r2SCAN + T-matrix and Boltzmann transport predicts that scandium at the gallium position (ScGa) in beta-Ga$_{2}$O$_{3}$ (space group C2/m, No. 12) (neutral defects on octahedrally coordinated Ga sites at 1×10²⁰ cm⁻³) (remark: this method missed its lab check) has a mean inverse phonon lifetime at 1.5 THz from defect-induced force-constant changes alone of 0.26 ns⁻¹, a mean inverse phonon lifetime at 2 THz from defect-induced force-constant changes alone of 0.99 ns⁻¹, a mean inverse phonon lifetime at 3 THz from defect-induced force-constant changes alone of 7.1 ns⁻¹, a mean inverse phonon lifetime at 4 THz from defect-induced force-constant changes alone of 21 ns⁻¹ and a mean inverse phonon lifetime at 6 THz from defect-induced force-constant changes alone of 14 ns⁻¹.
HSE06 (partly with r2SCAN force constants) + T-matrix and Boltzmann transport predicts that iodine at the carbon position (IC) in 3C-SiC (N$_{defect}$ = 1e20 cm^-3, charge state +3, free-carrier scattering omitted) (remark: the same calculation in r2SCAN missed its lab check on dopants that give free carriers; the defect's scattering is probably a little low; from a small supercell, whose images affect the defect strongly) has a mean inverse phonon lifetime at 2 THz from defect-induced force-constant changes alone of 0.12 ns⁻¹, a mean inverse phonon lifetime at 3 THz from defect-induced force-constant changes alone of 0.67 ns⁻¹, a mean inverse phonon lifetime at 4 THz from defect-induced force-constant changes alone of 2.6 ns⁻¹, a mean inverse phonon lifetime at 6 THz from defect-induced force-constant changes alone of 34 ns⁻¹, a mean inverse phonon lifetime at 8 THz from defect-induced force-constant changes alone of 200 ns⁻¹ and a mean inverse phonon lifetime at 12 THz from defect-induced force-constant changes alone of 110 ns⁻¹.
r2SCAN + T-matrix and Boltzmann transport predicts that Mo on C's site in C (space group Fd-3m) (charge -1, 1 unpaired electron, no free-carrier scattering, 1e20 defects/cm³) (remark: this method missed its lab check on dopants that give free carriers; leaves out scattering by the defect's spin or reorientation; rough, as its electronic state depends on the k-points; the force constants are rough) has a mean inverse phonon lifetime at 4 THz from defect-induced force-constant changes alone of 0.61 ns⁻¹, a mean inverse phonon lifetime at 6 THz from defect-induced force-constant changes alone of 3.4 ns⁻¹, a mean inverse phonon lifetime at 8 THz from defect-induced force-constant changes alone of 13 ns⁻¹, a mean inverse phonon lifetime at 12 THz from defect-induced force-constant changes alone of 280 ns⁻¹, a mean inverse phonon lifetime at 16 THz from defect-induced force-constant changes alone of 190 ns⁻¹ and a mean inverse phonon lifetime at 24 THz from defect-induced force-constant changes alone of 110 ns⁻¹.